DFT results

When a neutral Y vacancy (site 1 of 4) in Y6ScAlN8 (P2/m) (32-atom cell, from the pure elements) is calculated with r2SCAN+D3(BJ)-ATM, the E_f is 9.52 eV.

We ran optB88-vdW on a (100)-oriented surface of Zr2AuAg (I4/mmm) (film 10.6 angstroms in thickness) (remark: doubtful: it includes the strain energy of another functional's geometry) and found that its surface energy per unit area is 1.60 J/m2.

When a (100)-oriented surface of NiAl2 (I4/mmm) (film 10.0 angstroms in thickness) is calculated with HSE, the E_vac − E_F is 4.60 eV.

When BeCd3S2Te2 (R3m) is calculated with GGA-PBEsol, the volume is 26.2 Å³ per atom.

When a Va_S (q = 0) center (site 2 of 4) in Pb6S4SeTe (Cm) (simulation box of 36 atoms) is calculated with rVV10, the calculated largest energy gap near the Fermi level is 0.592 eV and the calculated energy gap between occupied and unoccupied states is 0.592 eV.

When a (11-20)-oriented surface of Ba2Ga3Si (P-6m2) (film 4.3 angstroms in thickness) is calculated with GGA-PBEsol, the surface energy per unit area is 0.79 J/m2.

We ran GGA-PBEsol on a (100)-oriented surface of BaZrN2 (P4/nmm) (film 6.2 angstroms in thickness) and found that its electron affinity is 1.54 eV.

We ran r²SCAN on a (001)-oriented surface of PbTe2 (Pa-3) (film 3.8 angstroms in thickness) (remark: doubtful) and found that its E_vac − E_F is 4.08 eV.

When a Mn_Cu center in MgCuSb (Pnma) (site fraction 1/8) is calculated with GGA-PBEsol, the DOS within ~0.4 eV of E_F is 0.251 states/eV per atom, the spin polarization near the Fermi level is -36.21 %, the net magnetic moment of the simulation cell (spin only) is 3.555 μB and the largest local magnetic moment (spin contribution) is 3.226 μB.

We ran HSE on an Al_La (q = 0) center in La3VAlS7 (P63) (supercell size: 24 atoms, reference: pure elements) (remark: not the ground state; doubtful: it includes the strain energy of another functional's geometry) and found that its E_f is 4.74 eV.

We ran HSE on a Va_La (q = 0) center in La2Cu3MnGe4 (P-4m2) (supercell size: 30 atoms, reference: pure elements) (remark: doubtful: it includes the strain energy of another functional's geometry) and found that its E_f is 5.13 eV.

When P substituting for Ge in Sn4GeSi3 (Amm2) (1 in 4) is calculated with GGA-PBEsol, the substitution energy is 0.16 eV.